Calculated properties

Crystal, Symmetry, Case, Method, Remark, Result
Ti2MnNiN4, "P21/m, no. 11", -, DFT-r2SCAN, -, maximum local magnetic moment 3.23 μ_B; spontaneous magnetization 0.00 T; absolute DOS spin polarization at EF 0.00 %; min(E_non-FM) − EFM -69 meV per magnetic atom
Ti7CrGa8, I4/mmm, "double counting: fixed, bands: pbesol, kelvin: 600", "PBEsol+DMFT at 600 K with a fixed double counting, paramagnetic", -, DMFT spectral gap in the paramagnetic state 0.0 eV; local magnetic moment at long times in dynamical mean-field theory 2.30 μ_B; instantaneous on-site magnetic moment m_inst (DMFT) 2.97 μ_B
CuMn3Ta2, "P63/mmc, no. 194", -, DFT-r2SCAN, -, mass density 11.46 g/cm³; formation energy ΔEcp relative to the most competing phases 83 meV atom⁻¹; cohesive energy 4.95 eV per atom; N(EF) 0.84 per eV per atom
Nb6C, "P-1, no. 2", -, DFT-r2SCAN, -, mass density 8.17 g/cm³; formation energy ΔEcp relative to the most competing phases 85 meV atom⁻¹; cohesive energy 6.77 eV per atom; N(EF) 0.86 per eV per atom
Ba4SiP4, "P-421c, no. 114", -, LAK, -, net spin moment 0.00 μB per atom
Co4MnY, "F-43m, no. 216", -, revTPSS, -, theoretical E_gap 0.00 eV
BiAlSe2F4, P21, -, r2SCAN+rVV10, -, net spin moment 0.00 μB per atom
Ag2Y2CaO5, "P21/m, no. 11", -, DFT-r2SCAN, -, net spin moment 0.00 μB per atom
Zn3Mn2V5, "P6/mmm, no. 191", -, DFT-r2SCAN, -, mass density 6.56 g/cm³; formation energy ΔEcp relative to the most competing phases 207 meV atom⁻¹; cohesive energy 3.36 eV per atom; N(EF) 0.61 per eV per atom
WAlO2Cl4, "Cmcm, no. 63", -, r2SCAN+U+rVV10, the magnetic order is undecided, net spin moment 0.12 μB per atom
Ru2ZrO6, "Pnnm, no. 58", -, DFT-r2SCAN, -, mass density 6.32 g/cm³; formation energy ΔEcp relative to the most competing phases 86 meV atom⁻¹; cohesive energy 5.88 eV per atom
IrAu3OF4, "P1, no. 1", -, DFT-r2SCAN, -, E_f -0.95 eV per atom